DFT results

Q: What does DFT-r2SCAN give for WRhPdPt in P4mm?
A: The Pd NQCC (absolute value) is 20.4 MHz and the maximum palladium nuclear quadrupole resonance (NQR) frequency is 6.12 MHz.

Q: What does r2SCAN shifted to the HSE06 gap give for EuCm(PO4)2 in I-4m2?
A: The lowest photon energy with direct absorption coefficient α_dir ≥ 1 μm⁻¹ is 2.89 eV, the lowest photon energy with direct absorption coefficient α_dir ≥ 10 μm⁻¹ is 2.96 eV, the absorption coefficient at 589 nm from direct transitions is 0.00 per μm and the ideal solar cell efficiency for a 0.5 μm thick absorber with direct absorption only is 5.4 %.

Q: What does DFT-r2SCAN give for Na₃Rh₂NpS₆ in C2/m?
A: The Np spin moment magnitude (with SOC) is 3.16 Bohr magnetons.

Task: estimate the DFT-r2SCAN result for BaTiNiP2 in I-4m2.
Answer: bulk modulus B_0 76 GPa

Task: estimate the DFT-r2SCAN result for Ti4Nb3Sn in P4/mmm.
Answer: net spin moment 0.0 μB/atom

Task: estimate the r2SCAN+rVV10 shifted to the HSE06 gap result for PbIBr in P3m1.
Answer: real part of the refractive index at 589 nm with the electric field perpendicular to c 2.52 and refractive index along the c axis at 589 nm 2.43

Q: What does DFT-r2SCAN give for LiAcOBr₂ in P4/nmm?
A: The m_n* parallel to the (001) plane is 0.45 mₑ.

Q: What does DFT-r2SCAN give for α-KNO₃ in Pnma?
A: The average QTAIM atomic volume of K is 19.6 Å3, the average QTAIM atomic volume of N is 5.5 Å3 and the average QTAIM atomic volume of O is 16.6 Å3.

Task: estimate the r2SCAN+rVV10 result for InSe₂ in C2/m.
Answer: bulk modulus B_0 34 GPa

Q: What does r2SCAN+rVV10 give for C₇H₃NO₄Pb in P2₁/c?
A: The ratio of bulk modulus to shear modulus is 3.15, the longitudinal sound velocity is 3.20 km s⁻¹, the transverse speed of sound is 1.51 km s⁻¹, the Debye sound velocity v_D is 1.70 km s⁻¹, the θ_Debye is 225 K and the minimum lattice thermal conductivity is 0.69 W/mK.

Q: What does r2SCAN+rVV10 give for Ac₂MgNpS₆ in P2₁/c?
A: The Np spin moment magnitude (with SOC) is 2.74 Bohr magnetons and the total spin moment (SOC included) is 2.87 μB per formula unit.

Q: What does DFT-r2SCAN give for La₂CrIr₃P₄ in P-4m2?
A: The log-log slope of magnetic moment versus volume is 1.20 and the bulk modulus −V(∂P/∂V) is 156 GPa.